Simulation summary

a single Ni adatom on monolayer h-BN under 3% of biaxial tension was studied in transition-state theory on rev-vdW-DF2 with r2SCAN+rVV10's prefactor (remark: the same calculation in r2SCAN+rVV10 missed its lab check on barriers), where its hopping rate per path in the easiest direction at 25 °C equals 1.1e+06 s⁻¹, its hopping rate per path in the easiest direction at 100 °C equals 2.2e+07 s⁻¹, its hopping rate per path in the easiest direction at 250 °C equals 6.2e+08 s⁻¹ and its hopping rate per path in the easiest direction at 400 °C equals 4e+09 s⁻¹.
a single Al adatom on the Al_0.75Mn_0.25 surface alloy on Al(111) (alloyed in the top layer only) was studied in transition-state theory on r2SCAN+rVV10 with PBEsol's prefactor (remark: not checked against measurements; the adatom is metastable, as it's lower once it enters or rearranges the surface; the adatom is partly embedded, or the surface buckles under it; the added element's arrangement is assumed), where its hopping rate per path in the easiest direction at 25 °C equals 3.2e+11 s⁻¹.